First-principles data

WCl4 (C2/m, No. 12) was studied in r2SCAN-L, where its local spin moment on W equals 0.00 μB.